DFT results

## ZnO (P63mc) with Sb on 2.78% of the Zn sites (1.2×10²¹ cm⁻³), periodic array of neutral dopants, at the undoped r2SCAN lattice, site symmetry 3m, no spin-orbit coupling
HSE06 on r2SCAN geometries results
remark: not checked against measurements; another form is close in energy, and other methods may prefer it
cell volume times rms matrix element of the dopant potential between conduction states separated by 0.60 Å⁻¹ and lying 1.05 eV from the band edge: 110 eV Å³

## Si (Fd-3m) doped with 0.781 at.% substitutional N (3.9×10²⁰ cm⁻³), periodic array of neutral dopants, at the undoped r2SCAN lattice, site symmetry 3m, no spin-orbit coupling
LAK on r2SCAN geometries results
remark: not checked against measurements; another form is close in energy, and other methods may prefer it
cell volume times rms matrix element of the dopant potential between conduction states separated by 0.58 Å⁻¹ and lying 0.04 eV from the band edge: 130 eV Å³

## 2H-stacked WS2 (P63/mmc) in which chlorine substitutes for 1.56% of the sulfur atoms (impurity density 5.7×10²⁰ cm⁻³), bulk layered crystal, periodic array of neutral dopants, at the undoped r2SCAN+rVV10 lattice, no spin-orbit coupling
r2SCAN on r2SCAN+rVV10 geometries results
remark: not checked against measurements
cell volume times rms matrix element of the dopant potential between conduction states separated by 1.14 Å⁻¹ and lying 0.01 eV from the band edge: 51 eV Å³

## Ge (Fd-3m) doped with 1.56 at.% substitutional C (6.8×10²⁰ cm⁻³), periodic array of neutral dopants, at the undoped r2SCAN lattice, no spin-orbit coupling, conduction band edge taken at L
LAK on r2SCAN geometries results
remark: not checked against measurements
cell volume times rms matrix element of the dopant potential between conduction states separated by 0.96 Å⁻¹ and lying 0.02 eV from the band edge: 230 eV Å³

## GaN (P63mc) with Si on 2.08% of the Ga sites (9.2×10²⁰ cm⁻³), periodic array of neutral dopants, at the undoped r2SCAN lattice, no spin-orbit coupling
TASK on r2SCAN geometries results
remark: not checked against measurements
cell volume times rms matrix element of the dopant potential between conduction states separated by 0.61 Å⁻¹ and lying 1.21 eV from the band edge: 19 eV Å³

## P63mc GaN containing 2.7×10²¹ cm⁻³ of Si_Ga substitutional defects (6.25% of Ga sites), periodic array of neutral dopants, at the undoped r2SCAN lattice, no spin-orbit coupling
TASK on r2SCAN geometries results
remark: not checked against measurements
cell volume times rms matrix element of the dopant potential between conduction states separated by 0.61 Å⁻¹ and lying 1.21 eV from the band edge: 37 eV Å³

## InGaZnO4 (R3m) containing 1.4×10²¹ cm⁻³ of Hf_Zn defects (11.1% of Zn sites), crystal with Ga and Zn in separate layers, periodic array of neutral dopants, at the undoped r2SCAN lattice, no spin-orbit coupling
LAK on r2SCAN geometries results
remark: not checked against measurements
cell volume times rms matrix element of the dopant potential between conduction states separated by 0.73 Å⁻¹ and lying 1.51 eV from the band edge: 10 eV Å³

## fluorine-doped β-Ga2O3 (C2/m) at a doping level of 6.3×10²⁰ cm⁻³ (1.11% of the oxygen sites), periodic array of neutral dopants, site beside 3 Ga (1 of them tetrahedral), at the undoped r2SCAN lattice, site symmetry m, no spin-orbit coupling
TASK on r2SCAN geometries results
remark: not checked against measurements; another form is close in energy, and other methods may prefer it
cell volume times rms matrix element of the dopant potential between conduction states separated by 0.56 Å⁻¹ and lying 0.92 eV from the band edge: 55 eV Å³

## β-Ga2O3:H (C2/m) with [H] = 1.6×10²¹ cm⁻³ (2.78% of the O sites), periodic array of neutral dopants, site beside 3 Ga (1 of them tetrahedral), at the undoped r2SCAN lattice, site symmetry m, no spin-orbit coupling
HSE06 on r2SCAN geometries results
remark: not checked against measurements; another form is close in energy, and other methods may prefer it
cell volume times rms matrix element of the dopant potential between conduction states separated by 0.67 Å⁻¹ and lying 1.21 eV from the band edge: 180 eV Å³

## β-Ga2O3:Y (C2/m) with [Y] = 1.6×10²¹ cm⁻³ (4.17% of the Ga sites), periodic array of neutral dopants, site beside 6 O, at the undoped r2SCAN lattice, site symmetry m, no spin-orbit coupling
TASK on r2SCAN geometries results
remark: not checked against measurements
cell volume times rms matrix element of the dopant potential between conduction states separated by 0.67 Å⁻¹ and lying 1.21 eV from the band edge: 49 eV Å³

## 4H-SiC (P63mc) with a substitutional As concentration of 1.3×10²¹/cm³ (2.78% of Si lattice sites), periodic array of neutral dopants, site beside 4 C (quasi-cubic), at the undoped r2SCAN lattice, site symmetry 3m, no spin-orbit coupling
TASK on r2SCAN geometries results
remark: not checked against measurements; another form is close in energy, and other methods may prefer it
cell volume times rms matrix element of the dopant potential between conduction states separated by 0.79 Å⁻¹ and lying 0.40 eV from the band edge: 24 eV Å³

## InGaZnO4 (R3m) containing 3.1×10²¹ cm⁻³ of Si_Ga defects (25% of Ga sites), crystal with Ga and Zn in separate layers, periodic array of neutral dopants, at the undoped r2SCAN lattice, no spin-orbit coupling
r2SCAN meta-GGA results
remark: not checked against measurements
cell volume times rms matrix element of the dopant potential between conduction states separated by 1.12 Å⁻¹ and lying 2.69 eV from the band edge: 40 eV Å³

## heavily silicon-doped InP (F-43m, 1.2×10²¹ dopant atoms/cm³ on 6.25% of the indium sites), periodic array of neutral dopants, at the undoped r2SCAN+rVV10 lattice, no spin-orbit coupling
HSE06 on r2SCAN geometries results
remark: not checked against measurements
cell volume times rms matrix element of the dopant potential between conduction states separated by 1.07 Å⁻¹ and lying 0.81 eV from the band edge: 54 eV Å³

## InAs (space group F-43m) doped with 2.8×10²⁰ cm⁻³ Bi occupying 1.56% of the As sublattice, periodic array of neutral dopants, at the undoped r2SCAN+rVV10 lattice, no spin-orbit coupling
TASK on r2SCAN geometries results
remark: not checked against measurements
cell volume times rms matrix element of the dopant potential between conduction states separated by 0.45 Å⁻¹ and lying 1.25 eV from the band edge: 54 eV Å³

## Si (Fd-3m) doped with 1.56 at.% substitutional Sb (7.7×10²⁰ cm⁻³), periodic array of neutral dopants, at the undoped r2SCAN lattice, no spin-orbit coupling
LAK on r2SCAN geometries results
remark: not checked against measurements
cell volume times rms matrix element of the dopant potential between conduction states separated by 0.58 Å⁻¹ and lying 0.04 eV from the band edge: 8 eV Å³

## InAs (F-43m) with Si on 3.12% of the In sites (5.6×10²⁰ cm⁻³), periodic array of neutral dopants, at the undoped r2SCAN+rVV10 lattice, no spin-orbit coupling
HSE06 on r2SCAN geometries results
remark: not checked against measurements
cell volume times rms matrix element of the dopant potential between conduction states separated by 0.90 Å⁻¹ and lying 1.27 eV from the band edge: 200 eV Å³

## SiGe (space group F-43m) doped with 2.2×10²⁰ cm⁻³ Bi occupying 0.926% of the Ge sublattice, ordered alloy, periodic array of neutral dopants, at the undoped r2SCAN lattice, no spin-orbit coupling
TASK on r2SCAN geometries results
remark: not checked against measurements
cell volume times rms matrix element of the dopant potential between conduction states separated by 0.38 Å⁻¹ and lying 0.00 eV from the band edge: 130 eV Å³

## Ge-doped 3C-SiC (F-43m, 7.6×10²⁰ cm⁻³, 1.56% of C sites substituted), periodic array of neutral dopants, at the undoped r2SCAN lattice, no spin-orbit coupling
HSE06 on r2SCAN geometries results
remark: not checked against measurements
cell volume times rms matrix element of the dopant potential between conduction states separated by 1.44 Å⁻¹ and lying 0.00 eV from the band edge: 59 eV Å³

## P6_3mc ZnO with a substitutional F_O concentration of 8.8×10²⁰ cm⁻³ (2.08% of O sites), periodic array of neutral dopants, at the undoped r2SCAN lattice, no spin-orbit coupling
LAK on r2SCAN geometries results
remark: not checked against measurements
cell volume times rms matrix element of the dopant potential between conduction states separated by 0.60 Å⁻¹ and lying 1.05 eV from the band edge: 37 eV Å³

## 4H-SiC (P63mc) with Sn on 1.56% of the C sites (7.6×10²⁰ cm⁻³), periodic array of neutral dopants, site beside 4 Si (hexagonal), at the undoped r2SCAN lattice, site symmetry 3m, no spin-orbit coupling
TASK on r2SCAN geometries results
remark: not checked against measurements; another form is close in energy, and other methods may prefer it
cell volume times rms matrix element of the dopant potential between conduction states separated by 1.18 Å⁻¹ and lying 0.00 eV from the band edge: 110 eV Å³

## Si (Fd-3m) with Bi on 0.463% of the Si sites (2.3×10²⁰ cm⁻³), periodic array of neutral dopants, at the undoped r2SCAN lattice, no spin-orbit coupling
TASK on r2SCAN geometries results
remark: not checked against measurements
cell volume times rms matrix element of the dopant potential between conduction states separated by 0.39 Å⁻¹ and lying 0.00 eV from the band edge: 110 eV Å³

## InGaZnO4 (R3m) containing 3.1×10²¹ cm⁻³ of Zr_Zn defects (25% of Zn sites), crystal with Ga and Zn in separate layers, periodic array of neutral dopants, at the undoped r2SCAN lattice, no spin-orbit coupling
HSE06 on r2SCAN geometries results
remark: not checked against measurements
cell volume times rms matrix element of the dopant potential between conduction states separated by 1.12 Å⁻¹ and lying 2.69 eV from the band edge: 31 eV Å³

## Si3Ge:As (P-4m2, [As] = 7.5×10²⁰ cm⁻³, 2.08% of Si sites), ordered alloy, periodic array of neutral dopants, site beside 2 Si and 2 Ge, at the undoped r2SCAN lattice, site symmetry mm2, no spin-orbit coupling
TASK on r2SCAN geometries results
remark: not checked against measurements; another form is close in energy, and other methods may prefer it
cell volume times rms matrix element of the dopant potential between conduction states separated by 0.57 Å⁻¹ and lying 0.21 eV from the band edge: 19 eV Å³

## β-Ga2O3:S (C2/m) with [S] = 1.6×10²¹ cm⁻³ (2.78% of the O sites), periodic array of neutral dopants, site beside 3 Ga (1 of them tetrahedral), at the undoped r2SCAN lattice, no spin-orbit coupling
LAK on r2SCAN geometries results
remark: not checked against measurements
cell volume times rms matrix element of the dopant potential between conduction states separated by 0.67 Å⁻¹ and lying 1.21 eV from the band edge: 17 eV Å³